First-principles data

HSE06 on r2SCAN geometries predicts that a Ga atom (with a share of the trapped electrons; neighbours O at 1.84, 1.92 and 1.99 Å; nearest metal Ga at 2.52 Å; 3.95 Å from the defect) at interstitial H (charge -1; as a hydroxyl; nearest metals Ga at 2.4 Å, Ga at 2.5 Å, Ga at 2.6 Å, Ga at 2.8 Å and Zn at 3.0 Å) in amorphous Ga-Zn mixed oxide with a molar Ga-to-Zn ratio of 2:1 (remark: such values missed their lab check; a learned potential made the glass; metals trap two of the electrons; includes a lasting rearrangement of the glass) has a C_Q(⁷¹Ga) of -30.9 MHz and an asymmetry parameter η of the electric field gradient tensor of 0.72.